Calculated properties

| crystal | symmetry | system | functional | remark | result |
|---|---|---|---|---|---|
| hexagonal FeBa3N3 | No. 176 | Cl-on-N substitution (ClN), site fraction 1/12 | HSE06 hybrid DFT | doubtful: it includes the strain energy of another functional's geometry | substitution energy -1.6 eV |
| CoC4N6 | P42/mnm | - | PBEsol+DMFT | - | max. long-lived d moment (PM state) 2.768 μ_B; largest instantaneous d-shell magnetic moment 2.822 μ_B |
| triclinic Mo3MgS4 | No. 2 | Se-on-S substitution (SeS) (site 3 of 4), site fraction 1/16 | evGW0@PBEsol | - | theoretical widest band gap in the vicinity of the Fermi level 1.605 eV; theoretical ε(lowest unoccupied) − ε(highest occupied) 1.605 eV |
| Tl2WCl4Br2 | C2/m | neutral Cl-on-Br antisite, 36-atom cell, from the pure elements | HSE06 hybrid DFT | doubtful: it includes the strain energy of another functional's geometry | formation enthalpy -1.2 eV |
| alpha-strontium metatantalate | - | K-on-Sr substitution (KSr), site fraction 1/4 | r2SCAN meta-GGA | - | net spin magnetic moment per cell 1 μ_B; largest local spin magnetic moment μ_spin 0.531 μ_B |
| Y4Sb3Bi | Pm-3m | neutral Y vacancy (next to 6 Sb), 32-atom cell | HSE06 hybrid DFT | doubtful | net spin magnetic moment per cell 0.000 μ_B; largest local spin magnetic moment μ_spin 0.000 μ_B |
| Cu4GaTe5 | R3m | (11-20) surface, 4.2 Å film | MVS | doubtful | DOS within ~0.2 eV of EF 0.528 states/eV per atom |
| monoclinic Hg4Se3S | No. 6 | - | r²SCAN+D3(BJ) | - | density 8.302 g cm⁻³; average nearest-neighbor distance 2.456 Å; lattice parameter a 4.413 Å; unit-cell edge length b 6.552 Å; cell parameter along the c axis 7.412 Å; cell angle beta (conventional cell) 90.03 degrees |